{"compound": "formation of Ir(PF3)4 and NH3 from IrH(PF3)4 and NH2 via gas-phase abstraction", "method": "ωB97X-D3(BJ)", "Ir-H distance (reacting bond in the first reactant) [Å]": 1.63, "Ir-H Mayer bond order (reacting bond in the first reactant)": 0.72, "Hirshfeld charge on the Ir in the first reactant [e]": -0.23}